Computed values

Calculations on H_i-H_i in hexagonal germanium oxide (charge +1, spin 1/2, about C1 symmetry, nucleus: Ge with 4 O at 1.74 to 2.19 Å, with the most spin) with DD-PBE0 on HSE06 geometries (remark: this charge is never the stable one) yield a CQ(⁷³Ge) of -65.5 MHz and a Voronoi spin population of the atom of 0.483 electrons.
Calculations on Hf_Si-Ge_Si in beta-silicon nitride (charge -1, spin 1/2, about C1 symmetry, nucleus: Ge with 4 N at 1.79 to 1.83 Å, part of the defect, 3.33 Å from the atom with the most spin) with r²SCAN on HSE06 geometries (remark: this charge is never the stable one) yield a CQ(⁷³Ge) of 20.0 MHz and a Voronoi spin population of the atom of 0.002 electrons.